HSE06+D3(BJ) run on TaW₃Se₈ (Pmm2, #25) (remark: doubtful: it includes the strain energy of another functional's geometry) finished: E_f = -0.7 eV per atom
PBEsol run on CTe₂ (R3̄c, #167) (remark: doubtful: it includes the strain energy of another functional's geometry) finished: E_f = 1.3 eV per atom